According to r2SCAN, Cl2 Li5 N1 [R-3m, #166] (-0.75% axial strain in the [1-100] direction) has a volume of 13.5 Å³/atom.